HSE06 hybrid DFT gives the Ca_Y-N_O associate in bixbyite Y2O3 (charge -1, spin 1/2, on the Y site with 6 O at a mean 2.28 Å, about C1 symmetry, nucleus: Y with 1 N at 2.27 Å and 5 O at 2.27 to 2.33 Å, 2.27 Å from the atom with the most spin) (remark: the isotropic part lacks core polarization) an isotropic hyperfine constant a of yttrium-89 of 8.85 MHz and an Y-89 axial HFCC b (A∥ = a_iso + 2b) of -0.34 MHz.
DD-PBE0 on HSE06 geometries gives the Y_Ge defect in α-Ge (at the measured lattice, charge 0, spin 1/2, about C3v symmetry, nucleus: Y with 10 Ge at 2.69 to 3.58 Å, part of the defect, 3.58 Å from the atom with the most spin) (remark: this charge is never the stable one; probably depends on the cell's size; sensitive to the k-mesh; the isotropic part lacks core polarization) an isotropic hyperfine constant a of yttrium-89 of -42.5 MHz and an Y-89 axial HFCC b (A∥ = a_iso + 2b) of -1.01 MHz.